Calculated properties

crystal, symmetry, functional, wavenumber of the most intense infrared band [cm-1], absolute infrared intensity of the most intense band [km/mol], infrared intensity sum [km/mol], highest LO frequency of the IR-active modes [cm-1]
TiNaF4, Pbcn, r2SCAN+U and HSE06, 576, 400, 1801, 691
CdCu2GeTeS3, Cm, DFT (r2SCAN), 329, 331, 1714, 365
NiSrN3, C2/m, DFT (r2SCAN), 1902, 6242, 7433, 1995
Zn2Sn3O8, C2/m, DFT (r2SCAN), 423, 1385, 7834, 690
CoNa2Se2, Ibam, r2SCAN and HSE06, 210, 199, 767, 253
Na2H2P2O6·6H2O, C2/c, r2SCAN+rVV10 and r2SCAN, 2676, 7080, 30452, 3645
MgSb4Te7, P-3m1, r2SCAN+rVV10 and r2SCAN, 60, 3443, 9893, 241
lithium erbium tetraphosphate, C2/c, DFT (r2SCAN), 1038, 2860, 13243, 1340
HfCuTlSe3, Cmcm, DFT (r2SCAN), 94, 695, 1816, 220
K3B3O4(OH)4·2H2O, Cmc21, DFT (r2SCAN), 2901, 3355, 21610, 3509
magnesium iron hydride, Fm-3m, DFT (r2SCAN), 1856, 2656, 4605, 1896
AlGaCu2Te4, I-42m, r2SCAN+rVV10 and r2SCAN, 292, 549, 1206, 333
chalcopyrite SnMgSb2, -, r2SCAN+rVV10 and r2SCAN, 256, 293, 657, 266
CuLaO3, Pbcm, DFT (r2SCAN), 577, 991, 2958, 680
PrKSiS4, P21, r2SCAN+rVV10 and r2SCAN, 567, 507, 2234, 596
Sr2Te3O8, C2/c, DFT (r2SCAN), 561, 1142, 6828, 789
MnNaK2O4, Fddd, r2SCAN+U and HSE06, 770, 854, 3276, 863
cesium bismuthide, Fm-3m, r2SCAN+rVV10 and r2SCAN, 40, 147, 198, 74
TiK2Si3O9, P63/m, DFT (r2SCAN), 959, 3993, 14884, 1133
CdHg2S3, Cc, r2SCAN+rVV10 and r2SCAN, 190, 716, 2264, 296
AlSiSe3, P-31m, r2SCAN+rVV10 and r2SCAN, 233, 1170, 1819, 448
CaMg14FeO16, Pmmm, r2SCAN+U and HSE06, 333, 4143, 19624, 724
Ta2VO6, C2/m, r2SCAN+U and HSE06, 605, 2655, 8763, 875
Sr2OSe, P4/nmm, r2SCAN+rVV10 and r2SCAN, 329, 961, 1937, 496